r2SCAN run on monoclinic MnPtZn4 (P21/m, no. 11) finished: Mn-site μ_spin magnitude (incl. SOC) = 3.86 Bohr magnetons
r²SCAN shifted to the HSE06 gap run on monoclinic CsAg(SeO4)2 (C2/m, no. 12) finished: RI (long-wavelength limit) = 2.00, high-frequency dielectric constant = 3.99, refractive index n (λ = 589 nm) = 2.30, long-wavelength birefringence = 0.420, birefringence at 589 nm = 0.814, direct absorption onset at α = 1 μm⁻¹ = 2.19 eV
r2SCAN run on orthorhombic Ba2CrHO3 (Immm, no. 71) finished: magnetization M = 0.0 μ_B/atom
r2SCAN run on Y5Mg4Ag (P4/mmm) finished: closest Y–Ag contact distance = 3.17 Å, closest Y–Mg contact distance = 3.27 Å
r²SCAN+U run on triclinic KMoF4 (P-1, no. 2) finished: valence-band separation Ev1 − Ev2 within the VBM spin channel = 0.11 eV
r²SCAN shifted to the HSE06 gap run on trigonal Na2TiF6 (P321, no. 150) finished: direct absorption onset at α = 1 μm⁻¹ = 7.26 eV, theoretical absorption onset relative to the band gap = 0.05 eV, direct absorption onset at α = 10 μm⁻¹ = 7.34 eV, α_dir(589 nm) = 0.00 per μm, ideal solar cell efficiency η (thickness L = 0.5 μm, direct absorption) = 0.0 %
r2SCAN run on cubic SrThF6 (Fm-3m, no. 225) finished: number of electrons in occupied 6d states per Th atom = 1.1, Th 6d-band center vs. VBM (occupied states) = -1.48 eV, number of electrons in occupied 5f states per Th atom = 0.6, Th 5f-band center vs. VBM (occupied states) = -0.81 eV, number of electrons in occupied 2p states per F atom = 5.6, F 2p-band center vs. VBM (occupied states) = -0.82 eV
r2SCAN run on tetragonal GdNiBC (P4/nmm, no. 129) finished: (ρλ)_max (worst transport axis) = 31.3 ×10⁻¹⁶ Ω m², transport spin polarization = 21 %
r²SCAN with spin–orbit coupling run on triclinic Bi4MgO8 (P-1, no. 2) finished: spin-orbit-induced spin splitting in the valence band = 0.00 meV, k-linear spin-splitting coefficient of the valence band = 0.00 eV Å, conduction-band spin splitting = 0.00 meV, spin-splitting coefficient α for conduction electrons = 0.00 eV Å
r²SCAN+rVV10 run on triclinic C24H22Cu2I2N4 (P-1, no. 2) finished: number of electrons in occupied 2p states per C atom = 2.7, C 2p-band center vs. VBM (occupied states) = -6.16 eV, number of electrons in occupied 5p states per I atom = 5.5, I 5p-band center vs. VBM (occupied states) = -2.74 eV
r²SCAN+U run on trigonal Ba2Mn2AlF11 (P32, no. 145) finished: magnetization M = 0.0 μ_B/atom
r2SCAN run on CrPt4CuGa2 (P4/mmm) finished: N(EF) including spin-orbit coupling = 0.45 per eV per atom